Computed values

[r2SCAN meta-GGA] Sr6La4Zn3Ru2O20 (No. 1): hole mass (along a) = 0.67 m_e, hole mass (normal to the ab plane) = 1.7 m_e
[r2SCAN+rVV10] Pt3IrTe8 (No. 12): states at Fermi level with spin-orbit coupling = 0.18 per eV per atom
[HSE06 hybrid DFT] LaCeAl2O6 (No. 155): sizes of the largest moments within atomic spheres (Ce) = 0.95 μB
[r2SCAN+rVV10] ZnBeTe2 (No. 31): shear modulus = 32.6 GPa, Young's modulus = 81.9 GPa, Poisson ratio = 0.26, density = 5.45 g/cm³, hydrostatic bulk modulus = 56.1 GPa, universal anisotropy index = 0.50
[r2SCAN meta-GGA] TiAl3 (No. 139): plasma frequency = 3.34 eV, rms Fermi velocity = 4.74 ×10⁵ m/s, resistivity times mean free path = 21.4 ×10⁻¹⁶ Ω m², lowest plasma frequency = 2.26 eV, highest plasma frequency = 3.77 eV, resistivity times mean free path along best axis = 17.0 ×10⁻¹⁶ Ω m²
[r2SCAN meta-GGA] Ca2Ir2Zn3In (No. 8): states at Fermi level with spin-orbit coupling = 0.43 per eV per atom
[r2SCAN meta-GGA] marcasite FeTe2: energy above hull = 25 meV/atom, cohesive energy = 3.13 eV/atom, density = 8.13 g/cm³, formation energy with spin-orbit coupling = -0.056 eV/atom; vs measured: cohesive energy 3.02 eV per atom (atomization enthalpy at 298 K, from formation enthalpy), density 8.094 g/cm³ (frohbergite, X-ray), formation enthalpy -17.3 kcal/mol, or -0.25 eV/atom (ε, 298 K)
[r2SCAN+rVV10] C7H2AgI3O2 (No. 14): computed least direct gap = 2.56 eV, computed band gap with spin-orbit coupling = 2.41 eV
[r2SCAN+rVV10] Lu6IrBr10 (No. 2): nearest neighbours (Lu–Ir) = 2.58 Å, nearest neighbours (Lu–Br) = 2.74 Å
[r2SCAN meta-GGA] SrAgZnSi2 (No. 119): computed band gap = 0.00 eV
[r2SCAN meta-GGA] Fe3Al9Si (No. 194): shear modulus = 88.2 GPa, Young's modulus = 213 GPa, Poisson ratio = 0.21, density = 4.07 g/cm³, hydrostatic bulk modulus = 122 GPa, universal anisotropy index = 0.05
[r2SCAN meta-GGA] Hf2TiPd4As4 (No. 6): elastic constant (C11) = 182 GPa, elastic constant (C12) = 108 GPa, elastic constant (C13) = 91.4 GPa, elastic constant (C22) = 198 GPa, elastic constant (C23) = 113 GPa, elastic constant (C33) = 248 GPa